Si(100)-(2×1), with one NH2 and one H on each dimer, and every NH2 on the same side of the row, surface Si atom (bonded to H and 2 Si, and to O of the adsorbate; 1.6 Å below the adsorbate-free surface's top heavy atom) beside reacted N2O (split into N2 (with no bond to the surface) and O (on Si)), coverage 0.85 per nm² by r2SCAN+rVV10 (remark: other products may be lower) => r(Si-H) 1.50 Å, r(Si-Si) 2.35 Å, length of the Si-O bond to the adsorbed species 1.66 Å